Computed values

Al(N(CH3)2)2I adsorbed on Al/Cu-terminated θ-CuAl2(101) | r²SCAN+rVV10//rev-vdW-DF2 (remark: the same calculation in rev-vdW-DF2 missed its lab check on binding energies) | harmonic free energy of adsorption at 10 Pa (200 °C): -1.21 eV | harmonic free energy of adsorption at 10 Pa (300 °C): -0.89 eV | harmonic free energy of adsorption at 10 Pa (400 °C): -0.57 eV
CH₃OH/Ir(100) adsorption system | r²SCAN+rVV10//rev-vdW-DF2 (remark: the same calculation in rev-vdW-DF2 missed its lab check on binding energies) | harmonic free energy of adsorption at 10 Pa (200 °C): 0.26 eV | harmonic free energy of adsorption at 10 Pa (300 °C): 0.50 eV | harmonic free energy of adsorption at 10 Pa (400 °C): 0.73 eV